InGaZnO₄ (amorphous, quench rate = 270 K/ps), In atom (bonded to 4 O; 3.87 Å from the defect) at an O vacancy holding one H (charge -1; as H on metal; the missing O was bonded to 2 In and 1 Ga; nearest metals Zn at 1.7 Å, In at 2.0 Å, In at 2.5 Å, Zn at 3.0 Å and Ga at 3.5 Å); r²SCAN (remark: not checked against measurements; a learned potential made the glass; it may ionize in a larger cell; metals trap two of the electrons, and in HSE06 such forms are almost never as stable as charge +1; without the cell's charged background, about 0.2 eV higher per unit of positive charge; with the core hole its sign may differ); In 1s XPS binding energy shift (initial-state approximation) referenced to the mean of all In sites in the defect-free film: 0.11 eV; initial-state chemical shift of the In 1s XPS binding energy from the same atom's defect-free value: -0.10 eV
α-cristobalite SiO₂(101) surface with 4.9 NH₂ groups per nm², inhibitor layer of butanethiol (bound by BuSH + NH2* → C4H9S* + NH3), 1.63 nm² supercell; ωB97M-V//r2SCAN+rVV10 (remark: r2SCAN+rVV10 missed its lab check on layers' densities and losses; the slab has a lower form; this layer may not form); maximum coverage before sites run out or added molecules gain over 0.5 eV less than the first: 4.9 molecules per nm²